Computed values

According to GFN1-xTB (tight binding), InAl3P4 in R3m (+1.5% biaxial strain in the (10-10) plane) has a mean atomic volume of 23 Å^3/atom.